DFT results

When a Ti-for-Sc substitution in K$_{3}$ScCl$_{6}$ [R$\bar{3}$, no. 148] (1 in every 4 substituted) is calculated with HSE06, the energy of substitution is 1.90 eV.
When a Sc-for-In substitution in rhombohedral In$_{2}$O$_{3}$ (1 in every 16 substituted) is calculated with r2SCAN, the energy of substitution is -4.88 eV.
We ran PET-OMat-S (machine-learned potential) on a Sb-for-Fe substitution (next to 8 Fe) in D03 Fe$_{3}$Al (1 in every 24 substituted) and found that its energy of substitution is 1.04 eV.
When a S-for-O substitution (next to 1 Ge, 1 Hf and 1 Si) in HfGeSi$_{2}$O$_{8}$ [Cmm2, no. 35] (1 in every 16 substituted) is calculated with PBEsol, the energy of substitution is 4.49 eV.
When a S-for-N substitution in Mn$_{7}$PdN$_{2}$ [P4/mmm, no. 123] (1 in every 8 substituted) is calculated with PET-OMat-S (machine-learned potential), the energy of substitution is 2.55 eV.
We ran PBEsol on a Zn-for-Mo substitution in Mo$_{2}$Ga$_{2}$C [P6$_{3}$/mmc, no. 194] (1 in every 16 substituted) (remark: doubtful) and found that its energy of substitution is 1.66 eV.
When Ba substituting for Zr in ZrO2 [Pca21] (1 in 16) is calculated with LDA (remark: doubtful: it includes the strain energy of another functional's geometry), the energy of substitution is 7.51 eV.
When a Si-for-Al substitution (next to 6 Al, 6 Cu and 2 Ni) in Ir$_{2}$NiCu$_{2}$Al$_{5}$ [Amm2, no. 38] (1 in every 20 substituted) is calculated with r2SCAN, the energy of substitution is 1.13 eV.
We ran r2SCAN on an As-for-Sb substitution (9-fold site) in Pd$_{2}$Sb [Cc, no. 9] (1 in every 12 substituted) and found that its energy of substitution is 0.25 eV.
We ran r2SCAN on a Te-for-P substitution in B8 AlP (1 in every 18 substituted) (remark: doubtful) and found that its energy of substitution is 0.59 eV.
We ran PBEsol on a Hg-for-Zn substitution in K$_{2}$ZnGe$_{2}$O$_{6}$ [C222$_{1}$, no. 20] (1 in every 4 substituted) and found that its energy of substitution is 2.70 eV.
When a Sn-for-Te substitution in h-GaTe (1 in every 16 substituted) is calculated with HSE06+D3(BJ), the energy of substitution is 2.14 eV.